the gas-phase protolysis W(OH)3F3 + H2O → W(OH)4F2 + HF by PW6B95-D3(BJ)//ωB97X-D3(BJ) (remark: the same calculation in ωB97M-V missed its lab check on transition metals' reaction enthalpies) → 298 K reaction enthalpy 31.3 kJ mol⁻¹
gas-phase ligand exchange AlF3 + Si(CH3)3(N(CH3)2) → Al(N(CH3)2)F2 + SiF(CH3)3 by PBE0-D3(BJ)//ωB97X-D3(BJ) (remark: not checked against measurements) → 298 K reaction enthalpy -18.4 kJ mol⁻¹
gas-phase ligand exchange between TaH3Cl2 and AlH3 to form TaH4Cl and AlH2Cl by PW6B95-D3(BJ)//ωB97X-D3(BJ) (remark: not checked against measurements) → 298 K reaction enthalpy 46.2 kJ mol⁻¹
gas-phase protolysis Ir(CH2CHCHCH2)Cp + HI → Ir(CH2CHCHCH2)I + CpH by r²SCAN-D4//ωB97X-D3(BJ) (remark: the same calculation in ωB97M-V missed its lab check on transition metals' reaction enthalpies) → 298 K reaction enthalpy 73.2 kJ mol⁻¹
the gas-phase abstraction Sn(CH3)4 + H → Sn(CH2)(CH3)3 + H2 by CCSD(T)//ωB97X-D3(BJ) → 298 K reaction enthalpy -7.3 kJ mol⁻¹
oxidative addition reaction Ir(Me-amd)(CO)2(g) + HI(g) → IrH(Me-amd)I(CO)2(g), Me-amd: N,N'-dimethylacetamidinate by r²SCAN-D4//ωB97X-D3(BJ) (remark: the same calculation in ωB97M-V missed its lab check on transition metals' reaction enthalpies; the path may end in a higher isomer of the product) → 298 K reaction enthalpy -112.3 kJ mol⁻¹
the gas-phase protolysis Ir(CH2CHCHCH2)Cp + HCOOH → Ir(CH2CHCHCH2)(HCOO) + CpH by PBE0-D3(BJ)//ωB97X-D3(BJ) (remark: the same calculation in ωB97M-V missed its lab check on transition metals' reaction enthalpies) → 298 K reaction enthalpy 128.7 kJ mol⁻¹
formation of RhHClF(PF3) from RhCl(PF3) and HF by gas-phase oxidative addition by ωB97M-V//ωB97X-D3(BJ) (remark: this method missed its lab check on transition metals' reaction enthalpies) → 298 K reaction enthalpy -31.6 kJ mol⁻¹, Gibbs free energy of the products relative to the reactants at 100 °C and 1 bar 21.7 kJ mol⁻¹, Gibbs free energy of the products relative to the reactants at 200 °C and 1 bar 36.0 kJ mol⁻¹, Gibbs free energy of the products relative to the reactants at 300 °C and 1 bar 50.2 kJ mol⁻¹, Gibbs free energy of the products relative to the reactants at 400 °C and 1 bar 64.4 kJ mol⁻¹
gas-phase ligand exchange between Ru(CH3)Cl3 and Al(CH3)3 to form Ru(CH3)2Cl2 and Al(CH3)2Cl by PBE0-D3(BJ)//ωB97X-D3(BJ) (remark: not checked against measurements; a ground state's spin is unsure) → 298 K reaction enthalpy -127.0 kJ mol⁻¹
gas-phase ligand exchange Ta((CH3)3CN)(N(CH3)2)3 + SiH2Cl2 → TaH((CH3)3CN)(N(CH3)2)2 + SiHCl2N(CH3)2 by r²SCAN-D4//ωB97X-D3(BJ) (remark: not checked against measurements) → 298 K reaction enthalpy 17.4 kJ mol⁻¹
the gas-phase protolysis W(CH3O)F5 + CH3OH → W(CH3O)2F4 + HF by PW6B95-D3(BJ)//ωB97X-D3(BJ) (remark: the same calculation in ωB97M-V missed its lab check on transition metals' reaction enthalpies) → 298 K reaction enthalpy -8.7 kJ mol⁻¹
gas-phase reaction CF2C(OH)CHC(CF3)OH → CF3C(O)CHC(CF2)OH + H by optB88-vdW//PBE0-D3(BJ) (remark: not checked against measurements) → ΔH_298K of reaction 269.0 kJ mol⁻¹